Calculated properties

At the PBEsol level, MgZnAl4Te8 (F-43m, cubic) (remark: doubtful) shows a static dielectric constant ε0 of 15.
At the PET-MAD-S 1.6 (machine-learned potential) level, Ge2STe (P4/mmm, tetragonal) shows a volume of 24 A^3/atom.
At the PBE+U level, Gd2Ir3Pb5 (Cmc2_1, orthorhombic) shows a unit-cell edge length a of 4.516 Å, a unit cell dimension b of 27.82 Å and a unit-cell parameter c of 7.556 Å.
According to r2SCAN, Ba10InAl10Bi (Pmm2, orthorhombic) (+2.4% equibiaxial strain in (001)) has a largest Bi–ligand distance in the first coordination shell of 3.801 Å and a (001) out-of-plane strain of -1.110 %.